Computed values

crystal, space group, case, functional, remark, result, experiment
Ti₂Ir₂In, "P4/mbm, No. 127", -, r2SCAN, -, N(E) within ~0.2 eV of EF 0.649 states/eV per atom, -
Mg₃In₂Pb₃, "Immm, No. 71", -, rSCAN, -, N(E) within ~0.2 eV of EF 0.409 states/eV per atom, -
ScCo₃B₂, "P6/mmm, No. 191", -, vdW-DF2, -, N(E) within ~0.2 eV of EF 0.576 states/eV per atom, -
Co3Ag4Cu, P2/m, -, MS1, -, N(E) within ~0.2 eV of EF 0.408 states/eV per atom; spin polarization near the Fermi level -33.55 %; maximum local spin moment 2.150 μB, -
TaPd, "P4/nmm, No. 129", -2% uniaxial strain parallel to [100], WC, -, N(E) within ~0.2 eV of EF 0.575 states/eV per atom; average band velocity magnitude at EF 4.346 10⁵ m/s, -
Au₅Al₃, "P4/mmm, No. 123", -, r²SCAN-L, -, N(E) within ~0.2 eV of EF 0.232 states/eV per atom, -
half-Heusler TbPtBi, -, -, PBEsol, -, N(E) within ~0.2 eV of EF 2.726 states/eV per atom; average band velocity magnitude at EF 0.378 10⁵ m/s; spin polarization near the Fermi level -96.86 %; maximum local spin moment 5.773 μB, -
L12 TiRh₃, -, shear strain of +3.6% between the [110] and [001] directions, HLE17, -, N(E) within ~0.2 eV of EF 0.997 states/eV per atom; average band velocity magnitude at EF 3.821 10⁵ m/s, -
Ca₃CuN₂O, "P4/mmm, No. 123", +3% uniaxial strain parallel to [001], PBEsol, -, N(E) within ~0.2 eV of EF 0.532 states/eV per atom; elastic strain energy 8.064 meV atom⁻¹; tension-positive uniaxial stress 5.612 GPa, -
CuMoFe2Pt4, P4/mmm, -, vdW-DF-cx, -, N(E) within ~0.2 eV of EF 0.664 states/eV per atom; spin polarization near the Fermi level -13.05 %; maximum local spin moment 2.861 μB, -
YAgCuSn, "F-43m, No. 216", -, optPBE-vdW, -, N(E) within ~0.2 eV of EF 0.352 states/eV per atom, -
Cu₂CdGeSe₂Te₂, "Fmm2, No. 42", "ε = -2.4% along [100], all other strain components zero", PBEsol, -, N(E) within ~0.2 eV of EF 0.050 states/eV per atom; elastic strain energy 4.588 meV atom⁻¹; tension-positive uniaxial stress -2.380 GPa, -
In₃Te₄, "R-3m, No. 166", -1.5% uniaxial strain parallel to [0001], HSE06+D3(BJ), -, N(E) within ~0.2 eV of EF 0.181 states/eV per atom; elastic strain energy 0.828 meV atom⁻¹; tension-positive uniaxial stress -0.633 GPa, -
MnRh₂Pd₆, "C2/m, No. 12", -, r2SCAN, not the ground state, N(E) within ~0.2 eV of EF 1.088 states/eV per atom; spin polarization near the Fermi level -5.53 %; maximum local spin moment 4.174 μB, -
HfCr₂N, "Cmmm, No. 65", -, mBEEF, -, N(E) within ~0.2 eV of EF 0.836 states/eV per atom; average band velocity magnitude at EF 2.407 10⁵ m/s, -
Hf₃Rh, "Cmcm, No. 63", in the Ti₃Rh lattice, r2SCAN, -, N(E) within ~0.2 eV of EF 0.686 states/eV per atom; Voigt–Reuss–Hill shear modulus 88.45 GPa; E_Hill 240.4 GPa; polycrystalline Poisson's ratio ν (Hill average) 0.359; polycrystalline longitudinal sound velocity 4.863 km s⁻¹; transverse wave speed cT in a polycrystalline solid 2.283 km s⁻¹, -
TiSb₃P, "Pm, No. 6", -, PBEsol, -, N(E) within ~0.2 eV of EF 0.657 states/eV per atom, -
BaPbTa2O6, P4/mmm, +2% biaxial strain in the (001) plane, WC, -, N(E) within ~0.2 eV of EF 0.353 states/eV per atom, -
TiGe, "P2₁3, No. 198", -, PBEsol, -, N(E) within ~0.2 eV of EF 0.972 states/eV per atom, -
CdSnS, "P3m1, No. 156", -, TASK, -, N(E) within ~0.2 eV of EF 0.286 states/eV per atom; average band velocity magnitude at EF 7.555 10⁵ m/s, -
Mn4Al, I4/m, -, AM05, -, N(E) within ~0.2 eV of EF 1.320 states/eV per atom, -
Ti₃MoAl₂, "P4/mmm, No. 123", P = 2 GPa, PBEsol, -, N(E) within ~0.2 eV of EF 0.650 states/eV per atom, -
UPd2Ge2, I4/mmm, -, LDA (VWN), not the ground state, N(E) within ~0.2 eV of EF 1.997 states/eV per atom; spin polarization near the Fermi level 61.36 %; maximum local spin moment 1.892 μB, "ordered moment = 2 μB (ThCr2Si2 type, for U)"
B2 CoGa, -, -, LDA, -, N(E) within ~0.2 eV of EF 0.702 states/eV per atom; average band velocity magnitude at EF 2.716 10⁵ m/s, -